Au₂In₇Sn in P1, No. 1 by r2SCAN+SOC (remark: doubtful: it includes the strain energy of another functional's geometry) → enthalpy of mixing ΔH_mix from the Ccce end members AuSn₄ and AuIn₄ -8.449 meV per atom
Au2InSn7 in P1 by r2SCAN+SOC (remark: doubtful: it includes the strain energy of another functional's geometry) → enthalpy of mixing ΔH_mix from the Ccce end members AuSn₄ and AuIn₄ -5.054 meV per atom